Simulation summary

Ni$_2$SiGe in #26 by DFT-LDA (remark: doubtful: it includes the strain energy of another functional's geometry) → energy of mixing from NiGe and NiSi in the Pnma structure 16.81 meV/atom